[GW (G₀W₀@PBE)] 1T-SnSe2 (P-3m1), +1% biaxial strain in the (0001) plane: calculated Eg = 0.61 eV; vs lab value: unstrained SnSe2 (CdI2 type, P-3m1): band gap 0.97 eV (single crystal, 300 K, indirect, forbidden transitions, optical absorption edge)
[HSE06@PBE] SnSiS2Se2, 2D sheet, isotropic in-plane strain of +2.4%: calculated Eg = 0.93 eV
[PBEsol] ScAl2B5As8 (Cm, No. 8) (remark: doubtful: the gap is so narrow that the bands may be crossed or inverted): calculated Eg = 0.14 eV
[LDA] Pb7S5Te2 (C2/m, No. 12), -0.75% uniaxial deformation along [010]: calculated Eg = 0.19 eV
[HSE06@PBE] vacancy-ordered double perovskite Rb2SnBr6, -2.25% biaxial strain parallel to (001): calculated Eg = 2.12 eV
[r2SCAN] TiNbMo2 (Imm2), +1.6% uniaxial strain along [100], other dimensions held: calculated Eg = 0.00 eV
[PBEsol] Cd2SeTe (Cm), +2% biaxial strain in the (001) plane: calculated Eg = 0.34 eV
[LDA] ZnSiSe3, 2D sheet: calculated Eg = 0.00 eV